DFT results

S$_5$SnSr$_2$ [P2$_1$2$_1$2]
functional: DFT-HSE06
average volume per atom: 23.8 A^3/atom